- InGaAs₂ (space group P3m1): r2SCAN0 calculated bandgap energy 1.41 eV; vs experiment: Ga0.5In0.5As (alloy, F-43m): band gap = 0.72 eV (polycrystal, 300 K, direct, n = 5e16 to 2.5e18 cm-3, photoconductivity)
- RuCoAl₄ (space group R3̄m): SevenNet-l3i5 (machine-learned potential) mean atomic volume 15.9 Å^3/atom
- KRb₃Hg₂O₄ (space group Amm2): PBE calculated bandgap energy 2.11 eV
- NiCuAg (space group Cmcm): MACE-MPA-0 (machine-learned potential) ΔH_f 0.16 eV per atom
- Sn₂GeSi₃N₈ (space group C2), neutral Ge antisite on the Sn site (GeSn), 28 atoms per supercell: HSE03 calculated widest gap in the density of states around E_F 2.740 eV, calculated energy gap between occupied and unoccupied states 2.740 eV
- NbVO4 (space group I41md), neutral Nb vacancy, 36-atom cell: PBEsol avg. 1NN radial relaxation around the defect (+ outward, − inward) 0.137 angstrom, maximum host-atom displacement Δr_max 0.315 angstrom
- BiSb₃Se₂Te₄ (space group P1), neutral Se vacancy (VSe) (next to 1 Bi and 5 Sb), 30-atom supercell, elemental reference states: PET-OMat-S+D3(BJ) (machine-learned potential) formation enthalpy 2.04 eV
- Hf₂VTiSi₄ (space group Pm): PBEsol a 5.052 angstrom, unit-cell parameter b 3.683 angstrom, unit-cell parameter c 6.577 angstrom
- WMoSTe3 (space group Imm2): rev-vdW-DF2 ΔH_f -0.32 eV per atom
- In₂SeS, Sb dopant on a Se site (SbSe) in a sheet, with 11.1% antimony and -1.2% equibiaxial strain in the sheet plane: HSEsol (remark: doubtful) conduction band minimum below the vacuum level 5.82 eV
- TaSnSe₄ (space group P3̄m1), Bi dopant on a Ta site (BiTa), 1/4 substitution: rev-vdW-DF2 (remark: doubtful: it includes the strain energy of another functional's geometry) substitutional energy 1.29 eV
- HfZr₂CN₂ (space group P3m1), S dopant on a N site (SN) (next to 3 Hf and 3 Zr), 12.5% S doping: r2SCAN a 3.299 angstrom, unit-cell parameter c 8.081 angstrom, average bond length at the dopant site (6 nearest neighbors) 2.499 angstrom, lattice volume change on a per-atom basis 3.894 %